First-principles data

HSE06 on r2SCAN geometries run on non-crystalline In–Ga–Zn oxide with [In]:[Ga]:[Zn] = 3:2:1, O atom (bonded to 2 In and 2 Ga; 2.69 Å from the defect) at an O vacancy (charge 0; the missing O was bonded to 2 In and 2 Ga; nearest metals Ga at 1.7 Å, Ga at 1.8 Å, In at 2.0 Å, In at 2.4 Å and In at 3.5 Å) (remark: such values missed their lab check; a learned potential made the glass; includes a lasting rearrangement of the glass) finished: quadrupole coupling C_Q of ¹⁷O = -3.56 MHz
RPBE//r2SCAN+rVV10 run on 4H-SiC(000-1) slab whose top C atoms each carry one H, after adsorbing 1.0 O per nm², removal of one surface atom as SiO(g), cell area 0.98 nm² (remark: not checked against measurements; a rebuilt layer, which a real surface needn't reach; an upper bound; on the hexagonally stacked one of this polytype's two terraces) finished: removal energy (at the easiest site found, with any ligands taken from the surface) = 6.95 eV
DFT (r2SCAN) run on amorphous GaZnO_x (Ga/Zn = 5/1), O atom (bonded to 3 Ga at 1.86 to 2.02 Å), pristine structure from quench run 7 (remark: such values missed their lab check; a learned potential made the glass) finished: quadrupole coupling C_Q of ¹⁷O = 6.26 MHz, field-gradient asymmetry η = 0.28
DFT (PBEsol) run on α-cristobalite SiO2(101) with a single-silanol density of 4.9 nm⁻², band of the symmetric Mo-Cl stretch of Cl bonded to Mo (one mode per cell) at the reacting site after the step O-H* + MoCl5 → O-MoCl4* + HCl, simulation cell of 1.6 nm² (remark: the product may have lower forms) finished: mean length of the stretching bonds = 2.244 Å
hybrid DFT (HSE06) run on monoclinic (P21/c) ZrO2 with Ba on 6.25% of the cation sites and Ta on 12.5% of the cation sites, stress-free, one quasi-random Zr26Ta4Ba2O64 cell (remark: not checked against measurements; the monoclinic phase is strongly distorted) finished: computed band gap (counting any defect levels) = 4.99 eV
DD-PBE0 on HSE06 geometries run on wurtzite AlN [P63mc], Mo on Al's site, charge -1, spin 2, about C1 symmetry, nucleus: Al with 4 N at 1.82 to 1.91 Å, 3.11 Å from the atom with the most spin finished: quadrupole coupling eQVzz/h of ²⁷Al = -5.01 MHz, net spin on the atom (in its Voronoi cell) = 0.051 electrons
harmonic transition-state theory on RPBE//rev-vdW-DF2 run on surface reaction HCOOH(ads) → HCOO(ads) + H(ads) on Ir(111) precovered with 1.9 ethylcyclopentadienyl groups per nm², A = 1.61 nm² (remark: any barrier to entering the layer is left out) finished: log10 of the reaction probability per collision from the gas (300 °C, if the layer doesn't block it) = -7.8
r2SCAN+rVV10 run on ordered GeSe0.25S0.75 [P-1], Pt on the Ge site (Pt_Ge), ordered alloy, Wyckoff position 2i with 2 S and 1 Se neighbors at an average distance of 2.48 Å (remark: the spin is unsure) finished: unpaired electrons (charge +1) = 1, unpaired electrons (charge 0) = 0.0, unpaired electrons (charge -2) = 0.0, unpaired electrons (charge -4) = 0.0, local moment on the Pt atom (charge +1, in its PAW sphere) = 0.27 μB
DFT (PBEsol) run on hydroxylated h-La2O3(0001) (10.0 OH nm⁻²), band of the O-H stretch of weakly hydrogen-bonded OH bonded to three La (the higher in wavenumber of 2 such; one mode per cell) at the reacting site after the step O-HfCl3* + H2O → O-HfCl2(OH)* + HCl (earlier: HfCl4 binds at O-H and loses Cl as HCl), simulation cell of 1.2 nm² (remark: such values missed their lab check in r2SCAN+rVV10; one of several forms of this termination; the product may have lower forms) finished: harmonic wavenumber = 3614 cm-1
PBE0-D3(BJ)//ωB97X-D3(BJ) run on gas-phase dissociative ionization e⁻ + Rh(NMe2)3 → Rh(NMe2)2 + NMe2⁺ (rearranged) + 2 e⁻ (remark: not checked against measurements) finished: thermochemical threshold energy at 0 K = 8.28 eV
hybrid DFT (HSE06) run on O interstitial near the Si(110) interface with SiO2, 5.7 Å into the amorphous SiO2 from interface 2, bonded to 1 H + 1 O at charge 0, bonded to 1 H + 1 Si at charge -2, Fermi level at the VBM of Si, against O2 molecules (remark: one site in one model; not converged with the cell's size; not checked against measurements) finished: formation energy (charge -2) = 2.70 eV
G0W0@ωB97X-D3(BJ)//ωB97X-D3(BJ) run on gaseous Y(NH2)(OiPr)2, name: amidodiisopropoxoyttrium (remark: not checked against measurements) finished: binding energy of occupied level 7 (counted from the highest, with levels of like energy grouped) = 13.7 eV, binding energy of occupied level 8 (counted from the highest, with levels of like energy grouped) = 14.5 eV, binding energy of occupied level 9 (counted from the highest, with levels of like energy grouped) = 14.9 eV, binding energy of occupied level 10 (counted from the highest, with levels of like energy grouped) = 15.1 eV, binding energy of occupied level 11 (counted from the highest, with levels of like energy grouped) = 15.8 eV, binding energy of occupied level 12 (counted from the highest, with levels of like energy grouped) = 18.7 eV